First-principles data

When SrIrNiP₂ in I4̄m2, tetragonal is calculated with PBEsol, the unscreened plasma energy averaged over polarisation directions is 4.361 eV, the Drude plasma frequency for light polarized in the basal plane is 4.668 eV, the c-axis unscreened plasma energy is 3.671 eV, the orientationally averaged ρλ figure of merit is 12.03 10⁻¹⁶ Ω m², the ab-plane ρ × λ is 10.10 10⁻¹⁶ Ω m² and the out-of-plane (c-axis) ρλ product is 19.46 10⁻¹⁶ Ω m².
We ran PBEsol on ScNbO4 in C2/c and found that its bulk modulus is 165 GPa.